monoclinic Mg4SSe2Te in #12 | GGA-PBEsol (remark: doubtful) | mean electron effective mass: 0.28 electron masses
YCo2Ge2 in I4/mmm | r²SCAN | lowest optical phonon at the zone centre (negative if imaginary): 143.2 cm⁻¹
monoclinic Pd2InF8 in #12, uniaxially strained by -0.5% along [010] | r²SCAN | lattice constant a: 9.040 Å | lattice constant b: 6.826 Å | lattice constant c: 4.932 Å | density: 5.312 g/cm³ | mean distance to the nearest neighbour: 1.970 Å | shortest distance from In to its first shell of neighbours: 2.065 Å
triclinic AuCuInGaTe2Se2 in #1 | r²SCAN | formation energy: -0.4 eV per atom
rhombohedral RbKBaSnI6 in #146 | GGA-PBEsol | transverse speed of sound in a polycrystal: 0.966 km/s | elastic Debye temperature: 89.26 K
CoPd5GeSi2 in Amm2 | GGA-PBEsol | density of states within about 0.2 eV of the Fermi level: 0.457 states/eV per atom | shear modulus (Hill average): 47.23 GPa | Young's modulus (Hill average): 130.9 GPa | Poisson's ratio (Hill average): 0.386 | longitudinal speed of sound in a polycrystal: 5.122 km/s | transverse speed of sound in a polycrystal: 2.207 km/s
full-Heusler FeCo2Ge, uniaxial ε_[111] = +1.6%, ε_⊥ = 0 | LAK | computed band gap: 0.0 eV
hexagonal Zr2PtPdSi2 in #187 | PET-OMAD-S (machine-learned potential) | formation energy: -1.0 eV per atom
orthorhombic V6Ga2C in #71 | DFT-LDA | computed band gap: 0.0 eV
Au5Sn2 in P4/mmm | MACE-MPA-0 (machine-learned potential) | formation energy: 0.0 eV per atom
orthorhombic Hf3MoC4 in #47 | r²SCAN-L | computed band gap: 0.0 eV
tetragonal AgTi2As3 in #115 | PET-OMat-S (machine-learned potential) (remark: without LO-TO splitting) | highest zone-center phonon frequency: 235 cm⁻¹
MgZnO2 in Pmn21, -0.8% biaxial strain in the (001) plane | MACE-MPA-0 (machine-learned potential) | energy relative to the unstrained cell: 0.698 meV/atom | mean in-plane stress, positive in tension: -1.080 GPa
tetragonal Hf4CoAg in #123 | PBEsol+SOC | net magnetic moment: 0.1 μB per atom
tetragonal ScTiAuGa in #99 | GGA-PBEsol | density of states within about 0.2 eV of the Fermi level: 0.889 states/eV per atom | mean Fermi velocity: 2.897 10⁵ m/s | shear modulus (Hill average): 50.99 GPa | Young's modulus (Hill average): 133.5 GPa | elastic constant C11: 154.3 GPa | elastic constant C12: 79.02 GPa
Zn2GeSiN4 in I-42m | PET-OMat-S (machine-learned potential) | lowest optical phonon at the zone centre (negative if imaginary): 177.0 cm⁻¹
Ru5Cu3 in Amm2 | HSE | computed band gap: 0.0 eV
orthorhombic HfZr2Pt3Sn3 in #38 | HSE | volume: 20 Å³ per atom
CuAu-ordered copper thiogallate in #115 | DFT-LDA | bulk modulus: 97 GPa [measured: CuGaS2 (chalcopyrite, I-42d): bulk modulus 97 GPa]
rhombohedral strontium hafnium oxide in #148, biaxially strained by +1% in the (0001) plane | v2-sregTM | computed band gap: 4.5 eV [measured: unstrained SrHfO3 (cubic perovskite, Pm-3m): band gap 6.1 eV]
monoclinic Zn3Ga3SbAs2S3 in #8 | PET-OMat-S (machine-learned potential) | volume: 23 Å³ per atom
rhombohedral K2AgYI6 in #146 | PET-MAD-S 1.6 (machine-learned potential) (remark: without LO-TO splitting) | highest zone-center phonon frequency: 150 cm⁻¹
monoclinic Sc5GaN6 in #10 | r²SCAN | mean distance from the Ga site to its 6 nearest neighbours: 2.209 Å
rhombohedral LiLuSiCO6 in #146 | HSE (remark: doubtful: it includes the strain energy of another functional's geometry) | energy of mixing from LiLuC2O6 and LiLuSi2O6 in the R-3 structure: 119.1 meV/atom
orthorhombic ScMo5 in #65 | revTPSS | computed band gap: 0.0 eV
monoclinic Au4CuIn in #12 | SOGGA | volume: 17 Å³ per atom
BaCaSe2 in P4/mmm | TPSSh (remark: doubtful: it includes the strain energy of another functional's geometry) | energy of mixing from BaSe and CaSe in the Fm-3m structure: 108.0 meV/atom
tetragonal Cs2GaCl5 in #107 | GGA-PBEsol (remark: without LO-TO splitting) | highest zone-center phonon frequency: 339 cm⁻¹
tetragonal Gd2BiO2 in #139, biaxially strained by -1% in the (001) plane | CHGNet 0.3.0 (machine-learned potential) | volume: 21 Å³ per atom
Co2AlSi2 in P-3m1, +3% biaxial strain in the (0001) plane, other dimensions held | MS-PBEl | density of states within about 0.2 eV of the Fermi level: 0.337 states/eV per atom | energy relative to the unstrained cell: 25.97 meV/atom | mean in-plane stress, positive in tension: 10.77 GPa
orthorhombic Zr5Cr in #65 | AM05 | net magnetic moment: 0.3 μB per atom
tetragonal SrMgTi2N4 in #99 | GGA-PBEsol | lowest optical phonon at the zone centre (negative if imaginary): -193.9 cm⁻¹